A (001) thin film of Nb8Pd (~14 Å thick ({110} of the parent cubic lattice), outermost Nb replaced by Zr) was studied in HISS+SOC, where its density of states within about 0.2 eV of the Fermi energy equals 1.105 states/eV per atom. Within vdW-DF2, a neutral Zr antisite on the Zn site in ZrAgZnSn (Pmmm) (relative to the pure elements, supercell of 32 atoms) (remark: doubtful: it includes the strain energy of another functional's geometry) is found to have a defect formation energy of 0.81 eV. A neutral Ga vacancy (5-fold site) in LaZnGa3 (P-1) (calculated in a cell of 30 atoms) was studied in HSEsol, where its density of states within about 0.4 eV of the Fermi energy equals 0.282 states/eV per atom. A neutral Al vacancy (next to 4 Ag, 6 Al and 2 Cu) in Ag3Cu2Al5 (Cm) (calculated in a cell of 30 atoms) was studied in r2SCAN+SOC, where its density of states within about 0.4 eV of the Fermi energy equals 0.228 states/eV per atom. A W atom occupying a Ti lattice site in Ruddlesden-Popper distrontium titanate (1 of 9 replaced) was studied in r2SCAN+D3(BJ), where its substitution energy E_sub equals 4.13 eV. Sr2CaO3 (P-3m1) was studied in r2SCAN+D4, where its me* equals 0.53 m_e. A Te atom occupying a W lattice site in tungstia (WO3) (Pbcn) (1 of 8 replaced) was studied in HSE (remark: doubtful: two programs disagree under PBEsol), where its substitution energy E_sub equals 5.72 eV. A (11-20) thin film of Ba5Sr2 (~10 Å thick ({110} of the parent cubic lattice), outermost Ba replaced by Ca) was studied in GGA-PBEsol, where its work function Φ equals 2.57 eV. Within r²SCAN, a Si atom occupying an In lattice site in Mg2Ni3In3 (P63/mcm) (1 of 12 replaced) is found to have a substitution energy E_sub of -0.36 eV. A neutral Ti vacancy (site 1 of 4) in ordered TiPtGe0.25Si0.75 (R3m) (calculated in a cell of 36 atoms) was studied in r²SCAN, where its average outward displacement of the defect's nearest neighbors equals -0.061 Å and its maximum host-atom displacement equals 0.081 Å. CaIr2Sn2 (P4/nmm) was studied in HISS+SOC, where its density of states within about 0.2 eV of the Fermi energy equals 0.342 states/eV per atom. Within GGA-PBEsol, RuCuO4 (P21/c) is found to have a calculated energy band gap of 0.00 eV.